DFT results

| Compound | Case | Theory | Remark | Result |
|---|---|---|---|---|
| dehydrated amorphous SiO$_2$ with strained, exposed Si sites and 1.4 free OH/nm² | O atom (bonded to C, and to Si of the surface) of intact adsorbed acetone, coverage 0.69 × 10¹⁴ cm⁻² | r2SCAN+rVV10 | one small patch, and a learned potential made the glass; the surface is metastable, as it has a lower form; at best metastable, as a reacted form is lower | O-C bond distance 1.25 angstrom; adsorbate–surface O–Si bond length 1.82 angstrom; height above the topmost non-hydrogen atom of the adsorbate-free surface 0.2 angstrom |
| bare (100)-oriented silicon surface with asymmetric dimers in a primitive (2×2) pattern | O atom (bonded to C, and to Si of the surface) of intact adsorbed CF3COOH, coverage 0.85 × 10¹⁴ cm⁻² | r2SCAN+rVV10 | at best metastable, as a reacted form is lower | O-C bond distance 1.42 angstrom; adsorbate–surface O–Si bond length 1.72 angstrom; height above the topmost non-hydrogen atom of the adsorbate-free surface 1.3 angstrom |
| clean m-HfO$_2$(001) | O atom (bonded to C, and to Hf of the surface) of intact adsorbed acetic acid, coverage 0.95 × 10¹⁴ cm⁻² | r2SCAN+rVV10 | the surface is metastable, as it has a lower form; at best metastable, as a reacted form is lower; a bond of the surface opens | O-C bond distance 1.35 angstrom; adsorbate–surface O–Hf bond length 1.98 angstrom; height above the topmost non-hydrogen atom of the adsorbate-free surface 0.5 angstrom |
| Ru(0001)-(2×2) with 0.25 ML of O in hcp sites | O atom (bonded to C, and to Ru of the surface; one of 2 alike) of intact adsorbed CoCp(CO)2, coverage 0.99 × 10¹⁴ cm⁻² | r2SCAN+rVV10 | - | O-C bond distance 1.24 angstrom; adsorbate–surface O–Ru bond length 2.17 angstrom; height above the topmost non-hydrogen atom of the adsorbate-free surface 0.9 angstrom |